DFT results

[LAK on r2SCAN geometries] amorphous InGaZnO4 (cooled at 3 K/ps), Zn atom (neighbours O at 1.96, 2.09 and 2.18 Å; H at 1.54 Å; nearest metal Ga at 3.07 Å; 1.54 Å from the defect) at interstitial H (charge -1; as H on metal; nearest metals Zn at 1.5 Å, Ga at 2.5 Å, Ga at 2.7 Å, In at 2.9 Å and Ga at 3.0 Å) (remark: such values missed their lab check; a learned potential made the glass; usually not the lowest form at this charge; includes a lasting rearrangement of the glass): ⁶⁷Zn quadrupole coupling constant (C_Q) = -36.5 MHz, quadrupolar asymmetry parameter ηQ = 0.68